Computed values

Calculations on a 2D sheet of HgPBr [No. 8] (5-layer slab) with LDA (remark: doubtful) yield an E_vac − EF of 3.7 eV. Calculations on Co6Fe4NiPt [No. 42] with GGA-PBE (remark: doubtful: it includes the strain energy of another functional's geometry) yield a mixing energy relative to Co3Fe2Ni and Co3Fe2Pt in the Pmm2 structure of -4.341 meV atom⁻¹. Calculations on Pt substituting for Os in LuOs3B2 [P6/mmm] (1 in 18) with GGA-PBE yield a DOS near EF (about ±0.4 eV) of 0.540 states/eV per atom. Calculations on Pt3Ni3Al2 [No. 47] (at a (001) biaxial strain of +2.4%) with GGA-PBEsol yield a DOS near EF (about ±0.4 eV) of 0.818 states/eV per atom, a spin polarisation of the electronic states near the Fermi level of -20.15 % and a largest local magnetic moment (spin contribution) of 0.281 Bohr magnetons.